Computed values

According to MACE-MPA-0 (machine-learned potential), Pb2ScLiO6 (R3) has a mean atomic volume of 13.1 Å3/atom. At the PBEsol level, SnInSb (P3m1) (-1.5% uniaxial strain along [0001]) shows a mean atomic volume of 28.3 Å3/atom.